With DFT-PBEsol, we obtain for Ca2 Mg1 Pd1 Zn1 (Imm2) a formation energy of -0.41 eV per atom.
With DFT-PBE, we obtain for Nb1 P1 Zr1 (Pnma) a formation energy of -0.86 eV per atom.